1. scandium beryllium boride (ScBeB₂) (Cmcm, no. 63): PBEsol with the coupling to phonons electronic specific heat coefficient γ 2.36 mJ/(mol K²)
2. titanium niobium carbide (TiNbC₂) (R3̄m, no. 166): PBEsol with the coupling to phonons electronic specific heat coefficient γ 4.39 mJ/(mol K²)